transition-state theory on RPBE//r2SCAN+rVV10 gives the reaction SiH2* → SiH* + H* (decomposition of an adsorbed fragment; the group's H moves to a surface Si atom that is two bonds from its site) bridging the two atoms of one dimer (Si and Si) on otherwise clean Si(001)-2×1 at ε∥ = −3.0% (2.22 nm² slab cell) (remark: r2SCAN+rVV10 missed its lab check on barriers; the path was followed in a higher electronic state) a log10 of the rate constant of crossing the barrier in s⁻¹ (400 °C) of 5.8, a log10 of the rate constant of crossing the barrier in s⁻¹ (600 °C) of 7.4, a log10 of the rate constant of crossing the barrier in s⁻¹ (800 °C) of 8.5 and a log10 of the rate constant of crossing the barrier in s⁻¹ (1000 °C) of 9.2.
transition-state theory on rev-vdW-DF2//r2SCAN+rVV10 predicts that the reaction Si-H* + AlMe3 → Si-AlMe2* + CH4 (ligand exchange on a hydrogen-ended surface) on Si0.5Ge0.5(100)(2×1)-H with all dimer atoms singly H-terminated (1.22 nm² slab cell) (remark: not checked against measurements; one random arrangement of the alloy) has a log10 of the rate constant of crossing the barrier in s⁻¹ (from the adsorbed state, 300 °C) of 4.8 and a log10 of the rate constant of crossing the barrier in s⁻¹ (from the adsorbed state, 400 °C) of 5.9.
transition-state theory on r2SCAN+rVV10 gives the reaction Y-O-H* + Hf(NMe2)4 → Y-O-Hf(NMe2)3* + HNMe2 (next cycle's ligand exchange; following O-H* + YCp3 → O-Y(C5H5)2* + CpH and then O-Y(C5H5)2* + H2O → O-Y(C5H5)(OH)* + CpH and then O-Y(C5H5)(OH)* + H2O → O-Y(OH)2* + CpH; the grafted Y is bonded to three O and one OH of the surface) on low-cristobalite SiO2(101) with 4.9 single silanol groups per square nanometre (1.63 nm² slab cell) (remark: this method missed its lab check on barriers; a barrierless path may exist; a lower path may exist; a surface group had already gained or lost an atom, unlike in the equation; the reference surface relaxed to a lower form; the starting fragment isn't quite the equation's) a log10 of the rate constant of crossing the barrier in s⁻¹ (from the adsorbed state, 100 °C) of 10.5, a log10 of the rate constant of crossing the barrier in s⁻¹ (from the adsorbed state, 200 °C) of 10.9, a log10 of the rate constant of crossing the barrier in s⁻¹ (from the adsorbed state, 300 °C) of 11.2 and a log10 of the rate constant of crossing the barrier in s⁻¹ (from the adsorbed state, 400 °C) of 11.4.